a-In–Ga–Zn–O with cation ratio In:Ga:Zn = 2:1:3, Zn atom (bonded to 4 O; to 5 O without the defect; 2.34 Å from the defect) at interstitial H (charge +1; as a hydroxyl; nearest metals Zn at 2.3 Å, Zn at 2.3 Å, Zn at 2.7 Å, Zn at 2.7 Å and Ga at 2.8 Å)
functional: LAK on r2SCAN geometries
remark: such values missed their lab check; a learned potential made the glass
quadrupole coupling C_Q of ⁶⁷Zn: 23.3 MHz

Sb on N's site in free-standing monolayer h-BN
functional: r2SCAN+rVV10
remark: such values missed their lab check
transition level above valence band (+1/0): -0.39 eV
transition level relative to the vacuum level (+1/0): -6.43 eV
transition level above valence band (0/-1): 4.87 eV
transition level relative to the vacuum level (0/-1): -1.17 eV

pristine W(110) compared with an amorphous Si3N4 surface carrying 4.3 NH2 and 4.3 NH groups per nm², initial uptake of HfCl4 after the inhibitor trimethoxy(propyl)silane (100 Pa; a layer with a one-molecule gap in each cell wherever it stays), precursor at 10 Pa
functional: transition-state theory on rev-vdW-DF2//r2SCAN+rVV10 (no better than guessing on published processes)
remark: this method missed its lab check on sticking probabilities; first steps on ideal surfaces, not a film's selectivity; one patch of a glass that a learned potential made; the slab has a lower form; this approach missed its lab check on selectivity
log10 of the uptake rate on W(110) over that on Si3N4 (150 °C): 0.0

corundum (alumina), platinum substituting for aluminum, charge +1, no free-carrier scattering, 1e20 defects/cm³
functional: HSE06 (partly with r2SCAN force constants) + T-matrix and Boltzmann transport
remark: the same calculation in r2SCAN missed its lab check on dopants that give free carriers; the defect's scattering is probably a little low
mean phonon-defect scattering rate from the force-constant change alone (2 THz): 0.30 ns⁻¹
mean phonon-defect scattering rate from the force-constant change alone (3 THz): 1.6 ns⁻¹
mean phonon-defect scattering rate from the force-constant change alone (4 THz): 5.1 ns⁻¹
mean phonon-defect scattering rate from the force-constant change alone (6 THz): 23 ns⁻¹
mean phonon-defect scattering rate from the force-constant change alone (8 THz): 40 ns⁻¹
mean phonon-defect scattering rate from the force-constant change alone (12 THz): 100 ns⁻¹

CuAl2 (space group I4/mcm), free-standing 0.62 nm diameter [110] nanowire, 18 atoms per repeat, as Al12Cu6
functional: RPBE on rescaled r2SCAN geometries
remark: not checked against measurements; run without spin, though it may be magnetic
excess energy over the bulk crystal (0 K): 0.764 eV/atom
excess energy per nominal surface area (0 K): 1.28 J/m²

an extra F atom in amorphous Ta4N5, mean over cells
functional: r2SCAN meta-GGA
remark: not checked against measurements; an unconverged hop may be higher; a learned potential made the glass
zero-point correction to the activation energy of permeation (from F2 gas): 0.02 eV

diamond (Fd-3m) with B on 1.56% of the C sites (2.8×10²¹ cm⁻³), periodic array of neutral dopants, at the undoped r2SCAN lattice, no spin-orbit coupling
functional: HSE06 on r2SCAN geometries
remark: this method missed its lab check
optical effective mass (undoped host with as many holes in rigid bands): 0.516 m_e
unscreened plasma energy (undoped host with as many holes in rigid bands): 2.72 eV

the aqueous reaction HOOCCOOH + Zn(OH)(OGa(OH)2(H2O))(H2O)2 → Zn(OH)(OC(O)(C(O)(OH)))(H2O)2 + Ga(OH)3(H2O), undissociated molecules at 1 mol/L in pure water, no explicit solvent
functional: ωB97M-V/SMD//B3LYP-D4
remark: checked against only a few measurements
Gibbs energy of reaction at 25 °C: -6.5 kJ/mol
electronic energy of reaction: 8.4 kJ/mol

an O vacancy with added H near the interface of amorphous Al2O3 on amorphous InGaZnO4, 2.0 Å into the amorphous Al2O3 from interface 2
functional: HSE06 hybrid DFT
remark: one site in one model; one charge is only metastable; the passivant doesn't stay bonded at the defect; a nearby site is lower; a lower state of another sort isn't counted; includes a wider rearrangement of the stack; this method missed its lab check
transition level above valence band of amorphous InGaZnO4 (+3/+2): 4.20 eV
transition level above valence band of amorphous InGaZnO4 (+3/+1): 3.02 eV

polar orthorhombic Hf0.5Zr0.5O2 (space group Pca2_1) with 6.25% of the cations replaced by La and 3.12% of the anions replaced by F, stress-free, one quasi-random Hf15Zr15La2O62F2 cell, uniform polarization reversal with oxygen crossing the cation planes, through Pbcm
functional: DFT (PBEsol)
remark: not checked against measurements
switching barrier: 149.5 meV per formula unit
energy of the reversed state relative to the start, with the dopants left in place: 6.7 meV per formula unit
spontaneous polarization (half the charge switched along c): 66.7 μC/cm²

Si(100)-(2×1):H with one H per dimer atom, reaction Si-H* + RuO4 → Si-(RuO4·H)*, 1.18 nm² cell
functional: rev-vdW-DF2//r2SCAN+rVV10
remark: r2SCAN+rVV10 missed its lab check on barriers; a lower path may exist; a lower, reacted state exists; an electron probably moves on adsorption
activation barrier (from the adsorbed state): 0.07 eV

Cl_O defect in amorphous InGaZnO4, at an O site originally bonded to Ga at 1.82 Å, Zn at 2.01 Å, In at 2.11 Å, Fermi level at the conduction band minimum, against ½Cl2 and ½O2
functional: DD-PBE0
remark: a learned potential made the glass; not checked against measurements; one site in one model
formation energy (charge +1): 2.27 eV

an N vacancy near the interface of Al2O3 on GaN(0001), 6.2 Å into the GaN from interface 2, the N face, (000-1), of GaN against Al2O3, at a site bonded to 4 Ga
functional: HISS
remark: one site in one model; shallow levels aren't counted
stable charge with the Fermi level at the VBM of GaN: 3 e
stable charge with the Fermi level at the CBM of GaN: -1 e

3-layer MoS2 slab with the stacking sequence AbA BcB CbC, sites lettered from the bottom, anions in capitals
functional: rev-vdW-DF2 with spin-orbit coupling
remark: not checked against measurements
mean electrostatic potential at layer 2's atoms minus layer 1's (from the bottom): -53.0 mV
mean electrostatic potential at layer 3's atoms minus layer 2's (from the bottom): -10.2 mV

one Pt atom filling a single Co vacancy 4.3 Å beneath the Co/Si-terminated (100) facet of CoSi
functional: rev-vdW-DF2
remark: this method missed its lab check on pure metals; the clean slab may be magnetic
substitution energy (Pt taken from solid Pt, Co returned to ferromagnetic solid Co): 0.62 eV

Pca2₁ Hf0.5Zr0.5O2, (101) film at +1% biaxial strain, one quasi-random Hf16Zr16O64 cell
functional: HSE06 on r2SCAN+rVV10 geometries
remark: not checked against measurements
calculated band gap: 5.69 eV

reaction Ru(acac)3* + O* → Ru(acac)2* + CH3C(O)2CHC(CH3)O* on Ru(0001), acac: acetylacetonate
functional: optB88-vdW//rev-vdW-DF2
remark: the same calculation in rev-vdW-DF2 missed its lab check; an adsorbed state has a lower form, perhaps behind a barrier; the saddle is only one stage's, and another may be higher; a lower minimum lies just before the saddle; DFT didn't follow the whole path
activation barrier from the separately adsorbed reactants: 0.99 eV

sublimation Zn2(C9H18NO)2(Et)2(s) → Zn2(C9H18NO)2(Et)2(g) (C9H18NO has SMILES CC1(C)CCCC(C)(C)N1[O-]), molecular crystal, space group C2/c, 2 formula units per primitive cell
functional: r2SCAN+rVV10//rev-vdW-DF2
remark: the same calculation in rev-vdW-DF2 missed its lab check on differences between like compounds
static sublimation energy (no vibrations): 151.9 kJ/mol
sublimation enthalpy at 298 K (estimated as the static energy minus 2RT): 147.0 kJ/mol

gaseous WOF4(AsH3), name: (arsine)tetrafluorooxotungsten
functional: binary-encounter-Bethe (BEB) theory on Hartree-Fock orbitals with an ωB97M-V threshold
remark: not checked against measurements; Hartree-Fock's electronic state may differ from DFT's
total electron-impact ionization cross section at 12 eV: 0.0822 Å²
total electron-impact ionization cross section at 15 eV: 0.436 Å²
total electron-impact ionization cross section at 20 eV: 2.11 Å²
total electron-impact ionization cross section at 30 eV: 6.11 Å²
total electron-impact ionization cross section at 50 eV: 10.1 Å²
total electron-impact ionization cross section at 70 eV: 11.6 Å²

zinc-blende InP (space group F-43m), Ga on P's site, net spin 2 μB at charge 0 and 1 μB at charge -1
functional: r2SCAN meta-GGA
remark: the spin is unsure; such values missed their lab check
relaxation energy (charge 0, from the geometry of charge -1): 0.20 eV
Huang Rhys factor (charge 0, from the geometry of charge -1): 15
effective phonon energy (charge 0, along the 0/-1 configuration coordinate): 12 meV
relaxation energy (charge -1, from the geometry of charge 0): 0.23 eV
Huang Rhys factor (charge -1, from the geometry of charge 0): 17
effective phonon energy (charge -1, along the 0/-1 configuration coordinate): 13 meV

dissociation of adsorbed SiCl2 to adsorbed SiCl and Cl on Sc/Si-terminated ScSi(010) (unit cell with c < a < b)
functional: rev-vdW-DF2
remark: this method missed its lab check; the barrier may be far too high, as the path may not begin at the reactant's lowest pose; only an estimate, as no saddle converged
activation barrier from the adsorbed reactant: 0.65 eV
energy of the transition state relative to the gas-phase reactant: -2.59 eV

amorphous SiO2 with 4.1 OH per nm², reaction Ru(PhEt)(Et-chd) → Ru(PhEt)* + Et-chd (Ru(PhEt)(Et-chd) = (1-ethyl-1,4-cyclohexadiene)(ethylbenzene)ruthenium) at a full inhibitor layer of trimethoxy(propyl)silane (bound by Si(nPr)(OMe)3 + H* → SiC5H13O2* + CH4O; 2.8 per nm²), 1.45 nm² cell, gas at 10 Pa
functional: transition-state theory on rev-vdW-DF2//r2SCAN+rVV10
remark: not checked against measurements; crowded by its periodic images; from a constrained structure, not a true saddle; one patch of a glass that a learned potential made; the slab has a lower form; with estimated vibrations
log10 of the rate constant of the reaction from the adsorbed state in s⁻¹ (250 °C): -46.4

pristine rhodium (111) substrate, Ti atom (bonded to 4 Cl, and to Rh of the surface) of intact adsorbed TiCl4, coverage 1.01 per nm²
functional: RPBE ΔSCF on r2SCAN+rVV10 geometries
remark: not checked against measurements; less sure for a transition metal in a compound
core-level Ti 2p3/2 binding-energy shift (relative to Ti bonded to 4 Cl in gaseous TiCl4, after adding the adsorbate-free surface's work function): -4.80 eV

chlorine-on-oxygen substitutional defect in amorphous indium-gallium-zinc oxide (In:Ga:Zn molar ratio of 1:4:1), at an O site originally bonded to Ga at 1.88 Å, Ga at 1.89 Å, Ga at 2.00 Å, Fermi level at the conduction band minimum, against ½Cl2 and ½O2
functional: HSE06 (relaxed in HSE06)
remark: a learned potential made the glass; not checked against measurements; one site in one model; may include the glass's own relaxation; the ion has left its site, so it's more like an interstitial near a neutral vacancy; includes a lasting rearrangement of the glass
formation energy (charge -1): 3.15 eV

Mg2Ni3P (space group R-3m), r2SCAN structure
functional: LAK + Boltzmann transport with a constant mean free path
remark: the same calculation in r2SCAN missed its lab check; so anisotropic that a polycrystal's value can lie far from the mean
ordinary weak-field Hall coefficient at 295 K (negative if electron-like) (field along a): -2.70 ×10⁻¹⁰ m³/C
ordinary weak-field Hall coefficient at 295 K (negative if electron-like) (field along c): -5.39 ×10⁻¹⁰ m³/C
ordinary weak-field Hall coefficient at 295 K (negative if electron-like) (averaged over directions): -3.60 ×10⁻¹⁰ m³/C

H2SO4-promoted Si–N hydrolysis of the silicon nitride model cluster Si(NHSiH3)2(OH)-NHSiH3 in water, 3 further explicit waters, etchant at 1 mol/L, its parts already together, an alternative to the lowest path found, associative path
functional: PBE0-D3(BJ)/SMD//B3LYP-D4
remark: this method missed its lab check; ωB97M-V's Si-N barriers are far below those from measured etch rates
Gibbs energy barrier at 25 °C (largest rise from the reactants or any minimum reached first): 38.1 kJ/mol

a-In–Ga–Zn–O with cation ratio In:Ga:Zn = 5:1:3, In atom (bonded to 5 O; 2.87 Å from the defect) at an O vacancy (charge +2; the missing O was bonded to 3 In and 1 Zn; nearest metals Zn at 2.1 Å, In at 2.5 Å, In at 2.8 Å, In at 2.9 Å and Zn at 3.2 Å)
functional: HSE06 on r2SCAN geometries
remark: such values missed their lab check, which had only other elements; a learned potential made the glass; includes a lasting rearrangement of the glass
quadrupole coupling C_Q of ¹¹⁵In: -120 MHz

β-silicon nitride, defect pair of carbon substituting for silicon and phosphorus substituting for silicon, charge 0, spin 1/2, about C1 symmetry, nucleus: N with 1 P at 1.54 Å and 1 Si at 1.66 Å, 2.51 Å from the atom with the most spin
functional: HSE06 hybrid DFT
isotropic ¹⁴N hyperfine coupling a: 14.8 MHz
axial ¹⁴N hyperfine coupling b (A∥ = a + 2b): 1.14 MHz
quadrupole coupling eQVzz/h of ¹⁴N: 2.14 MHz
field-gradient asymmetry η: 0.25
net spin on the atom (in its Voronoi cell): 0.027 electrons
net s spin on the atom (in its PAW sphere): 0.005 electrons

Mg_In-H complex near the a-HfO2/a-In2O3 interface, 3.0 Å into the amorphous In2O3 from interface 1
functional: r2SCAN meta-GGA
remark: one site in one model; a metastable level in HSE06; the glass itself may hold the carrier; its depth differs with its charge; the same calculation in HSE06 missed its lab check
transition level above valence band of amorphous In2O3 (+2/+1): 0.73 eV

monoclinic ZrO2, space group P21/c, with Si on 6.25% and Ti on 6.25% of cation sites, stress-free, one quasi-random Zr28Si2Ti2O64 cell
functional: HSE06 hybrid DFT
remark: not checked against measurements; the monoclinic phase is strongly distorted
shortest edge of the pseudocubic cell: 5.105 Å
middle edge of the pseudocubic cell: 5.111 Å
longest edge of the pseudocubic cell: 5.337 Å

HfSiO4 (space group I41/amd), Sb on Hf's site, charge -1, atom: O with 1 Si at 1.61 Å, 1 Hf at 2.16 Å and 1 Sb at 2.24 Å, 2.2 Å from the defect
functional: HSE06 ΔSCF on r2SCAN geometries
remark: such values missed their lab check
core-level O 1s binding-energy shift (relative to the perfect crystal): -0.77 eV

amorphous HfO2 with 6.7 OH/nm², reaction PhSH → SPh* + H* (by S-H scission; PhSH = benzenethiol), 1.19 nm² cell
functional: r2SCAN+rVV10
remark: one patch of a glass that a learned potential made
Bader charge of the reacting Hf atom at the transition state: 2.70 e
Bader charge of the reacting O atom at the transition state: -1.23 e
Bader charge of the reacting S atom at the transition state: -0.35 e
Bader charge of the reacting H atom at the transition state: 0.41 e